Simulation summary

* monoclinic Hf2Sn2Se3S5 in Cm: r²SCAN+rVV10 (remark: doubtful: it includes the strain energy of another functional's geometry) heat of formation -1.1 eV/atom
* tetragonal PtBi2 intermetallic in I4/mmm, (100) surface, 8.5 Å film: LDA (VWN) (remark: doubtful: it includes the strain energy of another functional's geometry) surface energy σ 0.8 J/m^2